crystal	symmetry	case	functional	result
CInLa₃	Pm3̄m	-	DFT (r2SCAN)	E_f -0.5 eV per atom
Ge₄Pd₃Th₂	Amm2	-	DFT (r2SCAN)	ρ_calc 10.12 g/cm3; signed distance to the hull of all other phases (positive above) 14 meV atom⁻¹; E_coh 5.21 eV per atom; electronic density of states at the Fermi level N(EF) 0.42 per eV per atom
In3AsSe3	R3m	start: r²SCAN	GW (G₀W₀@r2SCAN)	computed VBM–CBM gap 1.6 eV
Li₃Pt₂Sb₂	R3̄m	nonmagnetic calculation	DFT (r2SCAN)	ρ_calc 8.43 g/cm3; E_coh 3.66 eV per atom; electronic density of states at the Fermi level N(EF) 0.154 per eV per atom
CdCu₄In	F4̄3m	-	DFT (r2SCAN)	net magnetization 0.0 μ_B/atom
CaRhH2	P4/mmm	-	DFT (r2SCAN)	E_f -0.6 eV per atom
MgPtTe	F4̄3m	-	DFT (r2SCAN)	ρph(300 K) along the best-conducting direction (r2SCAN) 42.54 uOhm cm; ratio of the largest to the smallest principal resistivity calculated with r2SCAN 1; phonon-limited resistivity at 77 K from the Ziman formula (r2SCAN) 8.22 uOhm cm; phonon-limited (1/ρ)(dρ/dT) at room temperature from r2SCAN 0.35 % per K; electron transport lifetime τtr at room temperature (Drude model, r2SCAN) 18.7 fs; plasma energy ħω_p (r2SCAN) 2.48 eV
BeGe₂Ir₂	P3̄m1	-	DFT (r2SCAN)	E_f -0.2 eV per atom
Na5Bi4	I4/mmm	-	r2SCAN+rVV10	net magnetization 0.0 μ_B/atom
elpasolite Br₆Cs₂LuNa	-	-	DFT (r2SCAN)	net magnetization 0.0 μ_B/atom
As₂Ge₂S₂Se₃	P3̄m1	-	optB86b-vdW	V/N 22 A^3/atom
BeF₈Pb₃	R3	-	r2SCAN+rVV10	computed minimum direct band gap 4.84 eV